First-principles data

1. SSeZn₂ (P4̄m2): DFT-PBEsol relative total energy (R3m phase taken as zero) -2.60 meV atom⁻¹
2. rhombohedral BS: rev-vdW-DF2 relative total energy (R3m phase taken as zero) -6.97 meV atom⁻¹
3. zinc-blende MgTe: r²SCAN+rVV10 relative total energy (R3m phase taken as zero) 0.15 meV atom⁻¹
4. AlGaN₂ (P3m1): DFT (r2SCAN) relative total energy (R3m phase taken as zero) -11.65 meV atom⁻¹
5. AlTe (R-3m), started as R-3m: HSE06+D3(BJ) (remark: doubtful: it includes the strain energy of another functional's geometry) relative total energy (R3m phase taken as zero) 2.76 meV atom⁻¹
6. GaAlP2 (P-4m2): DFT-PBEsol relative total energy (R3m phase taken as zero) 1.17 meV atom⁻¹
7. post-aragonite CO₃Sr: optB88-vdW (remark: doubtful: it includes the strain energy of another functional's geometry) relative total energy (R3m phase taken as zero) 44.23 meV atom⁻¹
8. Mg₂STe (P3m1): DFT-PBEsol relative total energy (R3m phase taken as zero) -7.59 meV atom⁻¹
9. AlSe (C2/m): HSE06+D3(BJ) (remark: doubtful: it includes the strain energy of another functional's geometry) relative total energy (R3m phase taken as zero) 65.69 meV atom⁻¹
10. CGe (P4₂/mnm): DFT (r2SCAN) relative total energy (R3m phase taken as zero) 102.7 meV atom⁻¹
11. CuAu-ordered AlAs₂Ga (P4̄m2): r²SCAN+D3(BJ) (remark: doubtful: it includes the strain energy of another functional's geometry) relative total energy (R3m phase taken as zero) 1.21 meV atom⁻¹
12. HfO₃Sn (R3̄c): RPA@r²SCAN relative total energy (R3m phase taken as zero) 91.65 meV atom⁻¹